Computed values

the elementary step SiH$_{3}$N(CH$_{3}$)$_{2}$* ⟶ N(CH$_{3}$)$_{2}$* + SiH$_{3}$* on CoSi$_{2}$(111) (Si termination) precovered with 1.8 PF$_{3}$/nm² (1.12 nm² cell) was studied in optB88-vdW//rev-vdW-DF2 (remark: the same calculation in rev-vdW-DF2 missed its lab check on clean surfaces' barriers; a lower path may have been missed; any barrier to entering the layer is left out), where its transition-state level on the energy profile, with the gas-phase reactant as zero equals -0.52 eV. the reaction Ir(CH2CHCH2)3* → Ir(CH2CHCH2)2(CH2CHCH)* + H* on Ir(111) precovered with 5.6 NH per nm² (1.61 nm² cell) was studied in RPBE//rev-vdW-DF2 (remark: the layer has a lower arrangement that the search missed; the search may have missed a lower arrangement of the layer), where its transition-state level on the energy profile, with the gas-phase reactant as zero equals 1.61 eV. the reaction SiBr2I2* → SiBrI2* + Br* on Si/Ti-terminated C54-TiSi2(131) (axes a < b < c) was studied in rev-vdW-DF2 (remark: this method missed its lab check; it probably has a faster way to split; an earlier saddle may be higher; a reactant or product has no intact minimum), where its transition-state level on the energy profile, with the gas-phase reactant as zero equals -2.81 eV. Within r²SCAN+rVV10//rev-vdW-DF2, the reaction AlH3(N(CH3)3)* → AlH3* + N(CH3)3* on Mo(110) precovered with 2.3 acac per nm² (1.75 nm² cell, acac: acetylacetonate) (remark: the same calculation in rev-vdW-DF2 missed its lab check on clean surfaces' barriers; the layer has a lower arrangement that the search missed; only an estimate, as no saddle converged) is found to have a transition-state level on the energy profile, with the gas-phase reactant as zero of -1.94 eV. Within rev-vdW-DF2, the reaction Ru(cymene)(chd)* → Ru(cyclo[C(CH(CH3)2)CHCHC(CH2)CHCH])(chd)* + H* on Ru(0001) precovered with 5.0 O per nm² (1.59 nm² cell, chd: 1,3-cyclohexadiene, cymene: p-cymene) (remark: this method missed its lab check on clean surfaces' barriers; any barrier to entering the layer is left out) is found to have a transition-state level on the energy profile, with the gas-phase reactant as zero of -1.13 eV. Within optB88-vdW//rev-vdW-DF2, the reaction CH3CH2OH* → CH3CH2O* + H* on Rh(111) precovered with 2.5 Me-amd per nm² (1.57 nm² cell, Me-amd: N,N'-dimethylacetamidinate) (remark: the same calculation in rev-vdW-DF2 missed its lab check on clean surfaces' barriers; any barrier to entering the layer is left out) is found to have a transition-state level on the energy profile, with the gas-phase reactant as zero of -0.18 eV. the elementary step Al(CH$_{3}$)$_{2}$F* + * → Al(CH$_{3}$)$_{2}$* + F* on Pt(111) was studied in rev-vdW-DF2 (remark: this method missed its lab check; the barrier may be far too high, as the path may not begin at the reactant's lowest pose; a reactant or product has no intact minimum), where its transition-state level on the energy profile, with the gas-phase reactant as zero equals -0.71 eV. Within r²SCAN+rVV10//rev-vdW-DF2, the dissociation of adsorbed SiHCl$_{3}$ into adsorbed SiHCl$_{2}$ and Cl on CO-precovered Ni/Si-terminated NiSi(111) (8.6 CO/nm²) (1.16 nm² cell) (remark: the same calculation in rev-vdW-DF2 missed its lab check on clean surfaces' barriers; the barrier may be too high, as the path starts above the reactants' lowest state; the surface itself rearranges; the layer rearranges into a higher form than its reference, and a lower one may exist; further bonds break past the saddle) is found to have a transition-state level on the energy profile, with the gas-phase reactant as zero of 2.26 eV and a coverage-induced shift of the transition-state energy from its clean-surface value, both relative to the gas phase of 1.98 eV.